First-principles data

1. MnFe2Ni (P3m1), neutral Mn-site vacancy (V_Mn), cell size N_atoms = 36: r2SCAN net spin magnetisation per cell 88.21 μB, largest atomic spin magnetic moment 3.732 μB
2. YSc7N8 (P4/mmm), C substituting for N (site 3 of 5), 12.5% C: r2SCAN+D3(BJ)-ATM (remark: doubtful) net spin magnetisation per cell 0.169 μB, largest atomic spin magnetic moment 0.081 μB